Computed values

When Zr3Co2Ga4 [P-6] is calculated with r²SCAN, the shear modulus is 71.5 GPa, the elastic modulus is 183 GPa, the lateral contraction ratio ν is 0.28, the calculated density is 7.69 g/cm3, the incompressibility K is 138 GPa and the A^U is 0.70. When LaPdZn3 [Cmcm] is calculated with r²SCAN, the shear modulus is 22.0 GPa, the elastic modulus is 60.8 GPa, the lateral contraction ratio ν is 0.38, the calculated density is 7.54 g/cm3, the incompressibility K is 82.4 GPa and the A^U is 3.0. When PrNi2As2 [P4/nmm] is calculated with r²SCAN, the shear modulus is 59.2 GPa, the elastic modulus is 154 GPa, the lateral contraction ratio ν is 0.30, the calculated density is 8.11 g/cm3, the incompressibility K is 127 GPa and the A^U is 0.15. When CdCN2 [R-3m] is calculated with r²SCAN, the shear modulus is 23.6 GPa, the elastic modulus is 65.6 GPa, the lateral contraction ratio ν is 0.39, the calculated density is 4.79 g/cm3, the incompressibility K is 90.9 GPa and the A^U is 3.4. When C10H14N2NiO6 [P2_1] is calculated with r2SCAN+rVV10, the shear modulus is 11.6 GPa, the elastic modulus is 29.6 GPa, the lateral contraction ratio ν is 0.28, the calculated density is 1.66 g/cm3, the incompressibility K is 20.3 GPa and the A^U is 3.1. When Cr4SnS8 [F-43m] is calculated with r²SCAN, the shear modulus is 33.0 GPa, the elastic modulus is 83.7 GPa, the lateral contraction ratio ν is 0.27, the calculated density is 3.79 g/cm3, the incompressibility K is 60.4 GPa and the A^U is 0.43. When PtZnGa [P4_2/mmc] is calculated with r²SCAN, the shear modulus is 14.3 GPa, the elastic modulus is 41.2 GPa, the lateral contraction ratio ν is 0.45, the calculated density is 10.6 g/cm3, the incompressibility K is 127 GPa and the A^U is 0.47. We ran r²SCAN on Ba4Pt3Zn [Pmm2] and found that its shear modulus is 14.5 GPa, its elastic modulus is 38.2 GPa, its lateral contraction ratio ν is 0.32, its calculated density is 8.02 g/cm3, its incompressibility K is 35.4 GPa and its A^U is 0.23. We ran r²SCAN on Y12Ni6Ag [Im-3] and found that its shear modulus is 21.5 GPa, its elastic modulus is 57.2 GPa, its lateral contraction ratio ν is 0.33, its calculated density is 5.55 g/cm3, its incompressibility K is 55.4 GPa and its A^U is 0.02. When BaSbF5 [Pbcm] is calculated with r²SCAN, the shear modulus is 17.9 GPa, the elastic modulus is 44.7 GPa, the lateral contraction ratio ν is 0.25, the calculated density is 4.79 g/cm3, the incompressibility K is 29.8 GPa and the A^U is 0.63. We ran r²SCAN on ScPd2AuZn2 [P-3m1] and found that its shear modulus is 27.6 GPa, its elastic modulus is 77.4 GPa, its lateral contraction ratio ν is 0.40, its calculated density is 10.3 g/cm3, its incompressibility K is 134 GPa and its A^U is 6.0. When Sr2YHfO6 [P21/c] is calculated with r²SCAN, the shear modulus is 59.6 GPa, the elastic modulus is 155 GPa, the lateral contraction ratio ν is 0.30, the calculated density is 6.09 g/cm3, the incompressibility K is 129 GPa and the A^U is 0.09. We ran r²SCAN on Sr2Pt3 [Cmce] and found that its shear modulus is 34.8 GPa, its elastic modulus is 92.6 GPa, its lateral contraction ratio ν is 0.33, its calculated density is 10.9 g/cm3, its incompressibility K is 88.9 GPa and its A^U is 0.60. We ran r2SCAN+U on PrMnGeO5 [P-1] and found that its shear modulus is 59.5 GPa, its elastic modulus is 155 GPa, its lateral contraction ratio ν is 0.30, its calculated density is 5.76 g/cm3, its incompressibility K is 129 GPa and its A^U is 0.46. When Zr6ZnBi2 [P-62m] is calculated with r²SCAN, the shear modulus is 58.2 GPa, the elastic modulus is 148 GPa, the lateral contraction ratio ν is 0.27, the calculated density is 8.36 g/cm3, the incompressibility K is 107 GPa and the A^U is 0.15. We ran r²SCAN on TaRuPd2 [P4/mmm] and found that its shear modulus is 122 GPa, its elastic modulus is 315 GPa, its lateral contraction ratio ν is 0.29, its calculated density is 13.8 g/cm3, its incompressibility K is 253 GPa and its A^U is 0.47.